Calculated properties

Within r2SCAN, tetragonal As3Ba2Ca2F5Zn3(107) (#129) is found to have a γ_surf of 0.5 J m-2.
Within AMSET without the carriers' screening of phonons (r2SCAN's bands fitted to HSE06's, with spin-orbit coupling), rhombohedral AsCu3S3 (#161) (temperature: 600, bands: hse06, carriers: electrons, doping: 19) is found to have a μe (AMSET, 600 K) of 42 cm² V⁻¹ s⁻¹, an electron drift mobility along the second-best axis at T = 600 K from AMSET of 44 cm² V⁻¹ s⁻¹, a ratio of POP to total scattering rate for electrons in the pristine crystal at T = 600 K of 91 %, a Fröhlich scattering rate for electrons in the pristine material at 600 K of 62.6 per ps, an AMSET-calculated mobility at 600 K for an electron concentration of 10¹⁹ cm⁻³ of 33 cm² V⁻¹ s⁻¹ and an electrical conductivity at an electron concentration of 10¹⁹ cm⁻³ and 600 K (AMSET) of 53 S/cm.
orthorhombic Br3CdITeZn2 (#20) was studied in HSE06, where its calculated smallest valence-to-conduction band separation at the same k-point equals 2.72 eV.
Within r2SCAN+rVV10, orthorhombic AlC2CsN4 (#62) is found to have a total magnetic moment per atom of 0.0 μB/atom.
orthorhombic Al2F7In (#26) was studied in r2SCAN, where its total magnetic moment per atom equals 0.0 μB/atom.
monoclinic HgSb3Zn2 (#14) was studied in r2SCAN, where its energy relative to the most stable decomposition products equals 57 meV/atom.
Within PBEsol, YZrRu (Pnma) is found to have a bulk elastic modulus of 103 GPa.
Within optB88-vdW, orthorhombic SnSr2 (#62) is found to have a total magnetic moment per atom of 0.0 μB/atom.
orthorhombic F2V (#62) was studied in r2SCAN+U, where its shear modulus equals 24 GPa and its tensile modulus equals 60 GPa.
Within linear response in r2SCAN, CoBe4Si (F-43m) (spin-orbit: if heavy) is found to have a dimensionless e-ph coupling constant of 0.33.
Within r2SCAN+rVV10, hexagonal BrK3Mo2O7(21-30) (#194) (remark: perhaps lowered by a distortion) is found to have a γ_surf of 0.2 J m-2.
orthorhombic CuNaO2 (#59) was studied in r2SCAN+U, where its density equals 4.40 g/cm^3 and its energy relative to the most stable decomposition products equals 15 meV/atom.